Calculated properties

## surface-hydroxylated α-Al2O3(0001) with bridge-bonded OH at an areal density of 15.3 nm⁻², band of the bend of OH bonded to two Al (the 3rd highest in wavenumber of 3 such; one mode per cell) at the reacting site before the step O-H* + Hf(MeCp)2Me(OMe) → O-Hf(MeCp)2(OMe)* + CH4, 1.4 nm² supercell
r2SCAN+rVV10 results
remark: such values missed their lab check in r2SCAN+rVV10; less sure, as it couples to atoms that were held
harm. freq.: 755 cm-1
harmonic wavenumber after deuteration (H → D): 601 cm-1

## a 5-atom Sb cluster on α-cristobalite SiO2(101) with 4.9 F per nm², unreacted with the surface
DFT (PBEsol) results
remark: the same calculation in r2SCAN+rVV10 missed its lab check; the flat form isn't level
energy of the heaped or upright form less the flat-lying form: -1.10 eV

## amorphous InGaZnO4, In atom (neighbours O at 2.06, 2.08, 2.19 and 2.27 Å; H at 1.85 Å; nearest metal In at 3.13 Å; 1.85 Å from the defect) at an O vacancy holding two H (charge +2; as one H on metal and a hydroxyl; the missing O was bonded to 2 In and 1 Zn; nearest metals In at 2.0 Å, In at 2.3 Å, Zn at 2.7 Å, Ga at 3.4 Å and Ga at 3.6 Å)
HSE06 ΔSCF on r2SCAN geometries results
remark: not checked against measurements; a learned potential made the glass; the structure isn't a minimum in HSE06; without the cell's charged background, about 0.2 eV higher per unit of positive charge
In 3d BE shift vs. mean In BE of the defect-free film: 0.55 eV

## Si (space group Fd-3m), Al on Si's site at the extrinsic stacking fault on (111), charge state -1
r2SCAN (VASP) results
Q_Bader(Al), site nearest the fault plane: 1.9 e
d_min(Al–Si) at the site closest to the fault plane: 2.414 Å
distance of the Al atom from its nominal position when occupying the site nearest the fault plane: 0.01 Å
aluminum Bader net charge away from the fault (bulk-like site): 1.9 e
shortest nearest-neighbour distance d(Al–Si) at a site remote from the fault: 2.412 Å
off-site shift Δr(Al) at a site remote from the fault: 0.00 Å

## one F atom replacing one O atom in a-Ga2O3, charge -1, as a fluoride ion, with two electrons trapped near it, with F bonded to Ga at 1.84 Å, Ga at 2.19 Å
DFT (r2SCAN) results
remark: a learned potential made the glass; the ion has left its site, so it's more like an interstitial near a neutral vacancy
highest defect-mode frequency in the harmonic, fixed-host approximation: 502 cm-1
Bader charge q_Bader of that F: -0.79 e

## Mo (space group Im-3m), [100] tensile deformation with full transverse and shear relaxation
DFT (r2SCAN) results
effective elastic modulus of the slowest sound wave at tensile strain ε = 12.5%: 10.4 GPa

## hydroxylated (-111) surface of monoclinic HfO2 with 2.3 terminal and 2.3 bridging OH groups per nm², surface O atom (bonded to Hf, and to Si of the adsorbate; 0.1 Å above the adsorbate-free surface's top heavy atom) beside reacted Si(nPr)Cl3 (split into C3H7Cl2Si (on Hf and O) and Cl (on Hf)), θ = 0.76 nm⁻²
r2SCAN+rVV10 results
remark: other products may be lower
internuclear distance of the oxygen-hafnium bond: 2.04 Å
distance from surface O to the bonded Si atom of the adsorbate: 1.58 Å

## clean ruthenium (0001) surface, tricarbonyl(trimethylenemethane)ruthenium adsorbed on a full inhibitor layer of benzenethiol (bound by PhSH → C6H5* + S* + ½ H2; 1.9 per nm²), less one molecule per cell,, 1.57 nm² surface unit cell
transition-state theory on rev-vdW-DF2//r2SCAN+rVV10 results
remark: not checked against measurements; with estimated vibrations
Arrhenius activation energy E_a,des for desorption of the intact molecule, T = 250 °C: 3.36 eV
common logarithm of k_des in s⁻¹ for the molecularly adsorbed species leaving intact at 150 °C: -21.8
common logarithm of k_des in s⁻¹ for the molecularly adsorbed species leaving intact at 250 °C: -14.2
common logarithm of k_des in s⁻¹ for the molecularly adsorbed species leaving intact at 350 °C: -9.0